{"formula": "Ruddlesden-Popper phase Sr₂ZrO₄", "case": "stress-free P42/ncm crystal, undistorted RP cell directions, a no longer than b", "xc": "PBEsol", "remark": "not checked against measurements", "mean bond angle at the anions that join octahedra [degrees]": 169.5}
{"formula": "Ruddlesden-Popper Sr3Sn2O7", "case": "stress-free, space group Cmc21, the ideal Ruddlesden-Popper cell's axes a ≤ b", "xc": "PBEsol", "remark": "not checked against measurements", "mean bond angle at the anions that join octahedra [degrees]": 157.8, "largest deviation of a cell angle from 90° [degrees]": 0.1}
{"formula": "Ruddlesden-Popper Ba2ZrO4", "case": "stress-free, space group I4/mmm, the ideal Ruddlesden-Popper cell's axes a ≤ b", "xc": "r2SCAN+rVV10", "remark": "not checked against measurements; functionals give different space groups", "mean bond angle at the anions that join octahedra [degrees]": 180.0}
{"formula": "Ca-alloyed SrTiO₃ perovskite with 4 Ca on the Sr sublattice per 8 formula units", "case": "single SQS, (110) film under -2% biaxial strain, space group Pm, pseudocubic axes a ≤ b", "xc": "LDA", "remark": "not checked against measurements; the perovskite cell's tilts and polarity may come from its cation order; for one orientation of the dopants", "mean bond angle at the anions that join octahedra [degrees]": 159.3, "largest deviation of a cell angle from 90° [degrees]": 2.0}
{"formula": "Ruddlesden-Popper phase Ba₂SnO₄", "case": "stress-free I4/mmm crystal, undistorted RP cell directions, a no longer than b", "xc": "LDA", "remark": "not checked against measurements", "mean bond angle at the anions that join octahedra [degrees]": 180.0}
{"formula": "perovskite CaTiO₃ supercell of 8 formula units with 2 Ca replaced by Y and another 1 Ca removed", "case": "Pm-symmetry configuration, lowest in energy of those found, stress σ = 0, pseudocubic directions with c ≥ b ≥ a", "xc": "r2SCAN+rVV10", "remark": "not checked against measurements; the perovskite cell's tilts and polarity may come from its cation order", "mean bond angle at the anions that join octahedra [degrees]": 152.3, "largest deviation of a cell angle from 90° [degrees]": 1.3}
{"formula": "perovskite CdSnO3", "case": "stress-free, space group Pnma, pseudocubic axes a ≤ b ≤ c", "xc": "PBEsol", "remark": "not checked against measurements", "mean bond angle at the anions that join octahedra [degrees]": 142.3, "largest deviation of a cell angle from 90° [degrees]": 1.2}
{"formula": "La/Sc co-doped CaTiO₃ perovskite (2 La replacing Ca and 2 Sc replacing Ti per 8 f.u.)", "case": "one special quasirandom structure, stress-free, space group P1, pseudo-cubic axes ordered a ≤ b ≤ c", "xc": "LDA", "remark": "not checked against measurements; the perovskite cell's tilts and polarity may come from its cation order", "mean bond angle at the anions that join octahedra [degrees]": 152.3, "largest deviation of a cell angle from 90° [degrees]": 0.9}
{"formula": "perovskite CaTiO3 with 6 Y for Ca and 6 Al for Ti in 8 formula units", "case": "one quasi-random cell, stress-free, space group Pm, pseudocubic axes a ≤ b ≤ c", "xc": "LDA", "remark": "not checked against measurements; the perovskite cell's tilts and polarity may come from its cation order", "mean bond angle at the anions that join octahedra [degrees]": 151.9, "largest deviation of a cell angle from 90° [degrees]": 1.6}
{"formula": "La/Al co-doped CaTiO₃ perovskite (2 La replacing Ca and 2 Al replacing Ti per 8 f.u.)", "case": "one special quasirandom structure, stress-free, space group P1, pseudo-cubic axes ordered a ≤ b ≤ c", "xc": "PBEsol", "remark": "not checked against measurements; the perovskite cell's tilts and polarity may come from its cation order", "mean bond angle at the anions that join octahedra [degrees]": 157.5, "largest deviation of a cell angle from 90° [degrees]": 0.3}
{"formula": "LaYbO₃ crystallized in a perovskite lattice", "case": "relaxed to zero stress, Pnma symmetry, referred to the pseudocubic cell with a ≤ b ≤ c", "xc": "PBEsol", "remark": "not checked against measurements", "mean bond angle at the anions that join octahedra [degrees]": 141.5, "largest deviation of a cell angle from 90° [degrees]": 1.8}
{"formula": "perovskite CaTiO₃ supercell of 8 formula units with 2 Ca replaced by La and another 1 Ca removed", "case": "lowest arrangement found, stress-free, space group Pmm2, pseudocubic axes a ≤ b ≤ c", "xc": "PBEsol", "remark": "not checked against measurements; the perovskite cell's tilts and polarity may come from its cation order", "mean bond angle at the anions that join octahedra [degrees]": 155.5}
{"formula": "Ruddlesden-Popper Ba3Zr2O7", "case": "stress-free, space group Cmcm, the ideal Ruddlesden-Popper cell's axes a ≤ b", "xc": "PBEsol", "remark": "not checked against measurements; functionals give different space groups", "mean bond angle at the anions that join octahedra [degrees]": 175.3, "largest deviation of a cell angle from 90° [degrees]": 0.1}
{"formula": "Ca-alloyed SrTiO₃ perovskite with 5 Ca on the Sr sublattice per 8 formula units", "case": "single quasirandom supercell, fully relaxed at zero pressure, Pm phase, pseudocubic lattice parameters a ≤ b ≤ c", "xc": "r2SCAN+rVV10", "remark": "not checked against measurements; the perovskite cell's tilts and polarity may come from its cation order", "mean bond angle at the anions that join octahedra [degrees]": 159.3, "largest deviation of a cell angle from 90° [degrees]": 0.3}
{"formula": "Ruddlesden-Popper Ba4Zr3O10", "case": "stress-free, space group I4/mmm, the ideal Ruddlesden-Popper cell's axes a ≤ b", "xc": "r2SCAN+rVV10", "remark": "not checked against measurements", "mean bond angle at the anions that join octahedra [degrees]": 179.2}
{"formula": "perovskite BaTiO3 with 3 Ca for Ba in 8 formula units", "case": "one quasi-random cell, stress-free, space group Pmm2, pseudocubic axes a ≤ b ≤ c", "xc": "PBEsol", "remark": "not checked against measurements; the perovskite cell's tilts and polarity may come from its cation order", "mean bond angle at the anions that join octahedra [degrees]": 170.3}
{"formula": "Ca-alloyed SrTiO₃ perovskite with 4 Ca on the Sr sublattice per 8 formula units", "case": "one quasi-random cell, (001) film clamped to the lattice of SrRuO3, space group Pm, pseudocubic axes a ≤ b", "xc": "PBEsol", "remark": "not checked against measurements; the perovskite cell's tilts and polarity may come from its cation order; for one orientation of the dopants", "mean bond angle at the anions that join octahedra [degrees]": 160.2}
{"formula": "Ruddlesden-Popper phase Sr₂HfO₄", "case": "stress-free P42/ncm crystal, undistorted RP cell directions, a no longer than b", "xc": "LDA", "remark": "not checked against measurements", "mean bond angle at the anions that join octahedra [degrees]": 169.8}
{"formula": "La/Ga co-doped CaTiO₃ perovskite (2 La replacing Ca and 2 Ga replacing Ti per 8 f.u.)", "case": "single quasirandom supercell, fully relaxed at zero pressure, Pm phase, pseudocubic lattice parameters a ≤ b ≤ c", "xc": "LDA", "remark": "not checked against measurements; the perovskite cell's tilts and polarity may come from its cation order", "mean bond angle at the anions that join octahedra [degrees]": 154.6, "largest deviation of a cell angle from 90° [degrees]": 0.6}
{"formula": "GdScO₃ crystallized in a perovskite lattice", "case": "relaxed to zero stress, Pnma symmetry, referred to the pseudocubic cell with a ≤ b ≤ c", "xc": "r2SCAN+rVV10", "remark": "not checked against measurements", "mean bond angle at the anions that join octahedra [degrees]": 141.2, "largest deviation of a cell angle from 90° [degrees]": 2.9}
{"formula": "BaCeO₃ crystallized in a perovskite lattice", "case": "relaxed to zero stress, Pnma symmetry, referred to the pseudocubic cell with a ≤ b ≤ c", "xc": "PBEsol", "remark": "not checked against measurements", "mean bond angle at the anions that join octahedra [degrees]": 154.6}
{"formula": "Ca-alloyed BaTiO₃ perovskite with 6 Ca on the Ba sublattice per 8 formula units", "case": "single SQS, zero stress, space group P42mc, pseudocubic axes a ≤ b ≤ c", "xc": "r2SCAN+rVV10", "remark": "not checked against measurements; the perovskite cell's tilts and polarity may come from its cation order", "mean bond angle at the anions that join octahedra [degrees]": 159.2}
{"formula": "Ca-alloyed SrTiO₃ perovskite with 4 Ca on the Sr sublattice per 8 formula units", "case": "one quasi-random cell, (001) film clamped to the lattice of SrMoO3, space group Pm, pseudocubic axes a ≤ b", "xc": "PBEsol", "remark": "not checked against measurements; the perovskite cell's tilts and polarity may come from its cation order; for one orientation of the dopants", "mean bond angle at the anions that join octahedra [degrees]": 159.3}
{"formula": "Ruddlesden-Popper phase Ba₃Sn₂O₇", "case": "stress-free I4/mmm crystal, undistorted RP cell directions, a no longer than b", "xc": "LDA", "remark": "not checked against measurements", "mean bond angle at the anions that join octahedra [degrees]": 178.8}